Simulation summary

At the r2SCAN+rVV10 level, a short-circuited metal-ferroelectric-metal capacitor of P4mm KNbO₃(001) with RuO₂-terminated SrRuO₃(001) as the metal (17 cation planes thick, ending in KO, cubic perovskite SrRuO3 strained to fit the film, abrupt single-domain model, at the interface that the polarization points away from) (remark: not checked against measurements) shows a number of contacts per unit area between film K and electrode Ru atoms of 25.4 per nm², a length of the shortest contact between potassium in the film and ruthenium in the electrode of 3.39 Å, an average K–Ru contact length (K in the film, Ru in the electrode) of 3.39 Å, a number of contacts per unit area between film K and electrode Sr atoms of 6.3 per nm², a length of the shortest contact between potassium in the film and strontium in the electrode of 3.81 Å and an average K–Sr contact length (K in the film, Sr in the electrode) of 3.81 Å.